Sc₄Pd₂CuZn in R-3m / DFT-r2SCAN / Fermi-level DOS projected onto Sc 3d orbitals (per eV per Sc atom) 0.72 / Fermi-level DOS projected onto Pd 4d orbitals (per eV per Pd atom) 0.17 / Fermi-level DOS projected onto Cu 3d orbitals (per eV per Cu atom) 0.11 / Fermi-level DOS projected onto Zn 3d orbitals (per eV per Zn atom) 0.013
Sc₂Co₁₂B₇ in P-6 / DFT-r2SCAN / Fermi-level DOS projected onto Sc 3d orbitals (per eV per Sc atom) 0.38 / Fermi-level DOS projected onto Co 3d orbitals (per eV per Co atom) 0.99 / Fermi-level DOS projected onto B 2p orbitals (per eV per B atom) 0.17
Pd₆AuAl₂ in Fmmm / DFT-r2SCAN / Fermi-level DOS projected onto Pd 4d orbitals (per eV per Pd atom) 0.27 / Fermi-level DOS projected onto Au 5d orbitals (per eV per Au atom) 0.13 / Fermi-level DOS projected onto Al 3p orbitals (per eV per Al atom) 0.26
La3Pd3Au in C2/m / DFT-r2SCAN / Fermi-level DOS projected onto La 5d orbitals (per eV per La atom) 0.99 / Fermi-level DOS projected onto La 4f orbitals (per eV per La atom) 0.089 / Fermi-level DOS projected onto Pd 4d orbitals (per eV per Pd atom) 0.12 / Fermi-level DOS projected onto Au 5d orbitals (per eV per Au atom) 0.067
CaYAg6 in Pm-3 / DFT-r2SCAN / Fermi-level DOS projected onto Ca 3d orbitals (per eV per Ca atom) 0.98 / Fermi-level DOS projected onto Y 4d orbitals (per eV per Y atom) 1.28 / Fermi-level DOS projected onto Ag 4d orbitals (per eV per Ag atom) 0.037
MnCu6Al in P-6m2 / DFT-r2SCAN / Fermi-level DOS projected onto Mn 3d orbitals (per eV per Mn atom) 0.36 / Fermi-level DOS projected onto Cu 3d orbitals (per eV per Cu atom) 0.075 / Fermi-level DOS projected onto Al 3p orbitals (per eV per Al atom) 0.31
CsNa₃Hg in P2₁/m / DFT-r2SCAN / Fermi-level DOS projected onto Hg 5d orbitals (per eV per Hg atom) 0.005
Ba₂Pd₃Si₅ in Ibam / DFT-r2SCAN / Fermi-level DOS projected onto Ba 5d orbitals (per eV per Ba atom) 0.44 / Fermi-level DOS projected onto Pd 4d orbitals (per eV per Pd atom) 0.21 / Fermi-level DOS projected onto Si 3p orbitals (per eV per Si atom) 0.41
Nb₆Ru₂Al in C2/m / DFT-r2SCAN / Fermi-level DOS projected onto Nb 4d orbitals (per eV per Nb atom) 0.54 / Fermi-level DOS projected onto Ru 4d orbitals (per eV per Ru atom) 0.38 / Fermi-level DOS projected onto Al 3p orbitals (per eV per Al atom) 0.22
MgTaNi₄ in F-43m / DFT-r2SCAN / Fermi-level DOS projected onto Ta 5d orbitals (per eV per Ta atom) 0.77 / Fermi-level DOS projected onto Ni 3d orbitals (per eV per Ni atom) 0.83
Ba₃SrPd₈ in R3m / DFT-r2SCAN / Fermi-level DOS projected onto Ba 5d orbitals (per eV per Ba atom) 0.31 / Fermi-level DOS projected onto Sr 4d orbitals (per eV per Sr atom) 0.16 / Fermi-level DOS projected onto Pd 4d orbitals (per eV per Pd atom) 0.11
LuMn₂Ge₂ in I4/mmm / DFT-r2SCAN / Fermi-level DOS projected onto Lu 5d orbitals (per eV per Lu atom) 0.51 / Fermi-level DOS projected onto Lu 4f orbitals (per eV per Lu atom) 0.003 / Fermi-level DOS projected onto Mn 3d orbitals (per eV per Mn atom) 0.95 / Fermi-level DOS projected onto Ge 4s orbitals (per eV per Ge atom) 0.019 / Fermi-level DOS projected onto Ge 4p orbitals (per eV per Ge atom) 0.18
Fe4Pd15Te in P4/mmm / DFT-r2SCAN / Fermi-level DOS projected onto Fe 3d orbitals (per eV per Fe atom) 0.53 / Fermi-level DOS projected onto Pd 4d orbitals (per eV per Pd atom) 0.51 / Fermi-level DOS projected onto Te 5s orbitals (per eV per Te atom) 0.034 / Fermi-level DOS projected onto Te 5p orbitals (per eV per Te atom) 0.96
Ti₆TaZn₅ in Immm / DFT-r2SCAN / Fermi-level DOS projected onto Ti 3d orbitals (per eV per Ti atom) 1.12 / Fermi-level DOS projected onto Ta 5d orbitals (per eV per Ta atom) 0.57 / Fermi-level DOS projected onto Zn 3d orbitals (per eV per Zn atom) 0.019
SrPt in Cmcm / DFT-r2SCAN / Fermi-level DOS projected onto Sr 4d orbitals (per eV per Sr atom) 0.078 / Fermi-level DOS projected onto Pt 5d orbitals (per eV per Pt atom) 0.11
Rh₂CuSi in Fm-3m / DFT-r2SCAN / Fermi-level DOS projected onto Rh 4d orbitals (per eV per Rh atom) 0.50 / Fermi-level DOS projected onto Cu 3d orbitals (per eV per Cu atom) 0.17 / Fermi-level DOS projected onto Si 3p orbitals (per eV per Si atom) 0.096
La5Al2Bi in I4/mcm / DFT-r2SCAN / Fermi-level DOS projected onto La 5d orbitals (per eV per La atom) 1.03 / Fermi-level DOS projected onto La 4f orbitals (per eV per La atom) 0.084 / Fermi-level DOS projected onto Al 3p orbitals (per eV per Al atom) 0.34 / Fermi-level DOS projected onto Bi 6s orbitals (per eV per Bi atom) 0.012 / Fermi-level DOS projected onto Bi 6p orbitals (per eV per Bi atom) 0.11
ScIrGe in P-62m / DFT-r2SCAN / Fermi-level DOS projected onto Sc 3d orbitals (per eV per Sc atom) 0.33 / Fermi-level DOS projected onto Ir 5d orbitals (per eV per Ir atom) 0.29 / Fermi-level DOS projected onto Ge 4s orbitals (per eV per Ge atom) 0.011 / Fermi-level DOS projected onto Ge 4p orbitals (per eV per Ge atom) 0.16
Cr₂Rh₃Pt₃ in Pmmm / DFT-r2SCAN / Fermi-level DOS projected onto Cr 3d orbitals (per eV per Cr atom) 1.07 / Fermi-level DOS projected onto Rh 4d orbitals (per eV per Rh atom) 1.19 / Fermi-level DOS projected onto Pt 5d orbitals (per eV per Pt atom) 0.71
Chevrel-phase CeMo₆Se₈ / DFT-r2SCAN / Fermi-level DOS projected onto Ce 5d orbitals (per eV per Ce atom) 0.18 / Fermi-level DOS projected onto Ce 4f orbitals (per eV per Ce atom) 0.33 / Fermi-level DOS projected onto Mo 4d orbitals (per eV per Mo atom) 0.80 / Fermi-level DOS projected onto Se 4p orbitals (per eV per Se atom) 0.27
BaRh2B2 in I4/mmm / DFT-r2SCAN / Fermi-level DOS projected onto Ba 5d orbitals (per eV per Ba atom) 0.30 / Fermi-level DOS projected onto Rh 4d orbitals (per eV per Rh atom) 0.18 / Fermi-level DOS projected onto B 2p orbitals (per eV per B atom) 0.18
V₄ZnGeN₂ in P-6m2 / DFT-r2SCAN / Fermi-level DOS projected onto V 3d orbitals (per eV per V atom) 0.79 / Fermi-level DOS projected onto Zn 3d orbitals (per eV per Zn atom) 0.013 / Fermi-level DOS projected onto Ge 4s orbitals (per eV per Ge atom) 0.016 / Fermi-level DOS projected onto Ge 4p orbitals (per eV per Ge atom) 0.13 / Fermi-level DOS projected onto N 2p orbitals (per eV per N atom) 0.060
CaMg₁₁Ag in C2/m / DFT-r2SCAN / Fermi-level DOS projected onto Ca 3d orbitals (per eV per Ca atom) 1.09 / Fermi-level DOS projected onto Ag 4d orbitals (per eV per Ag atom) 0.032
ZrNiRhZn in F-43m / DFT-r2SCAN / Fermi-level DOS projected onto Zr 4d orbitals (per eV per Zr atom) 0.70 / Fermi-level DOS projected onto Ni 3d orbitals (per eV per Ni atom) 0.82 / Fermi-level DOS projected onto Rh 4d orbitals (per eV per Rh atom) 0.53 / Fermi-level DOS projected onto Zn 3d orbitals (per eV per Zn atom) 0.011